Simulation summary

Calculations on the band of the C-C stretch of CH2 bonded to two C (mixed with the bend of CH bonded to two C and Ir; rock of CH2 bonded to two C; the 3rd highest in wavenumber of 4 such; one mode per cell) at the reacting site after the step O-H* + Ir(EtCp)(cod) → O-Ir(cod)* + EtCpH (cod = 1,5-cyclooctadiene) on Q³ α-cristobalite SiO2(101) surface (4.9 SiOH nm⁻²) (1.6 nm² supercell) with r²SCAN+rVV10 (remark: such values missed their lab check in r2SCAN+rVV10; the product may have lower forms) yield a harmonic frequency ω of 889 cm^-1 and a harmonic wavenumber after deuteration (H → D) of 751 cm^-1.